Compound & Symmetry & Method & Result & experimental value \\
\hline
MgGeP2 & I-42d & r²SCAN+rVV10 & ρ 3.02 g/cm3; energy relative to competing phases 12 meV atom⁻¹; cohesive energy of the solid 3.64 eV per atom & MgGeP2 (sphalerite, F-43m): density 2.92 g/cm³ (298 K, X-ray) \\
CoNi$_3$Ge$_4$ & Pm, No. 6 & r2SCAN meta-GGA & ρ 8.29 g/cm3; energy relative to competing phases 0 meV atom⁻¹; cohesive energy of the solid 4.50 eV per atom; density of states at the Fermi level 0.30 per eV per atom & - \\
MgZn$_4$O$_5$ & I4/m, No. 87 & r²SCAN+rVV10 & ρ 6.36 g/cm3; energy relative to competing phases 59 meV atom⁻¹; cohesive energy of the solid 4.16 eV per atom & - \\
CaGeN & P4/nmm & r²SCAN+rVV10 & ρ 4.47 g/cm3; energy relative to competing phases 26 meV atom⁻¹; cohesive energy of the solid 4.53 eV per atom; density of states at the Fermi level 0.17 per eV per atom & - \\
AcNbO$_4$ & I4$_1$/a, No. 88 & r²SCAN+rVV10 & ρ 7.03 g/cm3; energy relative to competing phases -99 meV atom⁻¹; cohesive energy of the solid 7.13 eV per atom & - \\
Sr$_{12}$Lu$_{23}$BiO$_{48}$ & Cm, No. 8 & r2SCAN meta-GGA & ρ 8.44 g/cm3; energy relative to competing phases 39 meV atom⁻¹; cohesive energy of the solid 6.61 eV per atom & - \\
Mg8Ag4Cd & I4/mmm & r2SCAN meta-GGA & ρ 4.65 g/cm3; energy relative to competing phases 79 meV atom⁻¹; cohesive energy of the solid 2.10 eV per atom; density of states at the Fermi level 0.22 per eV per atom & - \\
KRu$_2$P$_2$ & I4/mmm, No. 139 & r²SCAN+rVV10 & ρ 5.12 g/cm3; cohesive energy of the solid 4.99 eV per atom; density of states at the Fermi level 0.432 per eV per atom & - \\